First-principles data

r2SCAN predicts that the (101) Ca1 La1 N2 Rh2 surface [P-4m2, No. 115] (outermost layer Rh, subsurface Ca) has a work function φ of 3.18 eV.
r2SCAN predicts that ordered Cd0.75Zn0.25S [P-43m, No. 215] has an average volume per atom of 23.8 Å^3/atom.
HSE06 predicts that the (110) Ca3 Cr1 N3 surface [Cmcm, No. 63] (outermost layer Ca, subsurface N and Ca, from the bulk band edges) has a valence band maximum below the vacuum level of 4.13 eV.
r2SCAN predicts that the (001) Au11 Mn3 surface [C2/m, No. 12] (outermost layer half a plane of Au, subsurface Au, Mn, Au, Au, Au, Au, Mn, Au, Au, Au and Mn) has a work function φ of 4.78 eV.
r2SCAN predicts that C3 Mo2 Ta2 [C2/m, No. 12] has an average volume per atom of 11.9 Å^3/atom.
r2SCAN predicts that the (10-10) surface of Pb5(PO4)3Cl [P63/m] (ending in Pb over 2 O, from the bulk band edges) has an EA of 2.22 eV.
r2SCAN gives the (101) Ca1 Mn1 Sn1 surface [P4/nmm, No. 129] (outermost layer Sn, subsurface Mn) an isotropic surface stress f (tensile positive) of 0.2 N/m.
r2SCAN+U+rVV10 predicts that Ca1 Cl4 V1 [C2/m, No. 12] has a V–Cl nearest-neighbor distance of 2.50 angstrom and a Ca–Cl nearest-neighbor distance of 2.69 angstrom.
HSE06 gives C on Al's site next to C on Al's site in alpha-Al2O3 [R-3c] (remark: the host may rearrange around C_Al–C_Al(0); C_Al–C_Al(0) may not be converged) a metastable charge-state transition level (+/0) referenced to the VBM of 1.06 eV, a metastable charge-state transition level (+/0) under the CBM of 7.04 eV, a metastable charge-state transition level (0/-) referenced to the VBM of 5.75 eV and a metastable charge-state transition level (0/-) under the CBM of 2.36 eV.
r2SCAN+rVV10 with HSE06 band edges predicts that Se vacancy in CdSe [P63mc] (site 2b at 1/3 2/3 0.44, in the growth that favours it most) (remark: further charges may be stable) has a formation energy with the Fermi level at midgap of 1.19 eV.
HSE06 gives Mg substituting for In (MgIn) in ordered CuIn0.5Al0.5Te2 [I-4, No. 82] a charge-state transition level (0/-) referenced to the VBM of 0.05 eV and a charge-state transition level (0/-) under the CBM of 1.50 eV.
DD-RSH-CAM predicts that F vacancy in AuOF [R-3] has a charge-state transition level (+/0) referenced to the VBM of 2.29 eV, a charge-state transition level (+/0) under the CBM of 2.92 eV, a charge-state transition level (0/-) referenced to the VBM of 4.24 eV and a charge-state transition level (0/-) under the CBM of 0.97 eV.